{"compound": "SrNiCuZn", "space_group": "R3m", "method": "MACE-MPA-0 (machine-learned potential)", "lowest optical phonon at the zone centre (negative if imaginary) [cm⁻¹]": 62.11}
{"compound": "Cu2MgSiSSe3", "space_group": "Cm, no. 8", "method": "PET-OMat-S (machine-learned potential)", "lowest optical phonon at the zone centre (negative if imaginary) [cm⁻¹]": 58.97}
{"compound": "IrNi4", "space_group": "I4/mmm", "method": "LDA", "lowest optical phonon at the zone centre (negative if imaginary) [cm⁻¹]": 112.2}
{"compound": "GeSc2HfO6", "space_group": "P-6m2, no. 187", "method": "SevenNet-l3i5 (machine-learned potential)", "lowest optical phonon at the zone centre (negative if imaginary) [cm⁻¹]": -137.3}
{"compound": "SrTe3", "space_group": "P-421m, no. 113", "method": "PBEsol", "lowest optical phonon at the zone centre (negative if imaginary) [cm⁻¹]": 24.36}
{"compound": "Si2GeO6", "space_group": "C2, no. 5", "method": "PBEsol", "lowest optical phonon at the zone centre (negative if imaginary) [cm⁻¹]": 119.9, "mean electronic relative permittivity": 2.676, "long-wavelength refractive index (mean over directions)": 1.636}
{"compound": "PdNi3S4", "space_group": "P-43m, no. 215", "method": "PET-OMat-S (machine-learned potential)", "lowest optical phonon at the zone centre (negative if imaginary) [cm⁻¹]": 103.8}
{"compound": "Sr2PtCd3Ga4", "space_group": "P-4m2, no. 115", "method": "PBEsol", "lowest optical phonon at the zone centre (negative if imaginary) [cm⁻¹]": 17.39}